{"compound": "NaCrTe2", "space_group": "P-3m1, no. 164", "method": "a test of r²SCAN's magnetic order (no splitting calculated)", "HSE06-calculated average altermagnetic (AM) splitting of opposite-spin bands [eV]": 0.000}
{"compound": "MnSnO4", "space_group": "I41md", "method": "a test of r²SCAN+U's magnetic order (no splitting calculated)", "HSE06-calculated average altermagnetic (AM) splitting of opposite-spin bands [eV]": 0.000}
{"compound": "Ni2MnFeH2Te2O12", "space_group": "P21", "method": "DFT-HSE06", "HSE06-calculated average altermagnetic (AM) splitting of opposite-spin bands [eV]": 0.029}
{"compound": "PbCuO2", "space_group": "Imma, no. 74", "method": "a study of an altermagnet's splitting in HSE06 (with r²SCAN+U's k-mesh correction)", "remark": "from a coarse k-mesh", "HSE06-calculated average altermagnetic (AM) splitting of opposite-spin bands [eV]": 0.034}
{"compound": "Ti15VO24", "space_group": "P1, no. 1", "method": "a test of r²SCAN+U's magnetic order (no splitting calculated)", "remark": "not an altermagnet", "HSE06-calculated average altermagnetic (AM) splitting of opposite-spin bands [eV]": 0.000}
{"compound": "V2O3", "space_group": "Pna21, no. 33", "method": "a test of r²SCAN+U's magnetic order (no splitting calculated)", "remark": "not an altermagnet", "HSE06-calculated average altermagnetic (AM) splitting of opposite-spin bands [eV]": 0.000}
{"compound": "Fe6AlTi4O16(AsO4)", "space_group": "C2, no. 5", "method": "DFT-HSE06", "HSE06-calculated average altermagnetic (AM) splitting of opposite-spin bands [eV]": 0.207}
{"compound": "YTi2O5", "space_group": "Pmn21, no. 31", "method": "DFT-HSE06", "HSE06-calculated average altermagnetic (AM) splitting of opposite-spin bands [eV]": 0.001}